At the GGA-PBE level, the (100) surface of B3Al2As5 (C2) (4.1 Å film) shows a CBM depth below vacuum of 4.28 eV.

According to GGA-PBE, the AlGaInAs3 (11-20) surface (P3m1) (4.2 Å thin film) has a mean NN distance of 2.467 Å, a film thickness t from the outermost nuclear positions of 2.864 Å and a shortest nearest-neighbor distance of 2.424 Å.

At the GGA-PBEsol level, Mo4W (Fmmm) shows an a-axis length of 3.137 Å, a lattice parameter b of 4.440 Å, a unit cell dimension c of 22.15 Å, a D_calc of 12.22 g/cm³, a mean NN distance of 2.711 Å and a shortest nearest-neighbor distance of 2.708 Å.

At the rev-vdW-DF2 level, an ultrathin sheet of CrPI (R3m) (layer count 1) shows a net spin moment of 0.67 μB/atom.

At the GGA-PBEsol level, Fe3Ni3Au2 (P2/m) shows a calculated bandgap energy of 0.00 eV.

At the GGA-PBEsol level, Al3As2Sb (Imm2) shows an average volume per atom of 24.8 Å³/atom.

According to rev-vdW-DF2, an ultrathin sheet of FeScCl6 (R3) (layer count 1) has a mean NN distance of 2.408 Å, a distance between the outermost atomic planes of 2.797 Å and an a-axis length of 6.197 Å.

According to HSE06@PBE, the rutile-type SiO2 (110) surface (14.7 Å thin film) has a CBM depth below vacuum of 3.29 eV. As measured, SiO2 (phase not stated) has an electron affinity of 0.9 eV.

At the GGA-PBEsol level, the neutral tin vacancy (site 1 of 4) in SnSi2 (P3m1) (36-atom supercell) shows a DOS within ~0.4 eV of EF of 0.225 states/eV per atom.

According to PBE+D3(BJ), an ultrathin sheet of Ga2SeS (R3m) (2-layer) (remark: doubtful) has a CBM depth below vacuum of 3.76 eV.

According to GGA-PBE, a substitutional sulfur impurity at the nitrogen site (site 5 of 6) in Al2GaN3 (P3m1) (1 out of 24) (remark: doubtful: the moment doesn't fit the electron count, so bands are partly filled on this k-mesh) has a net μ_spin per cell of 0.875 Bohr magnetons and a largest atomic spin magnetic moment of 0.041 Bohr magnetons.

At the PBE+D3(BJ) level, Bi4SSeTe4 (C2/m) shows an a-axis length of 19.90 Å, a lattice parameter b of 4.271 Å, a unit cell dimension c of 7.397 Å, a D_calc of 7.758 g/cm³, a mean NN distance of 3.031 Å and a cell angle beta (conventional cell) of 97.13 °.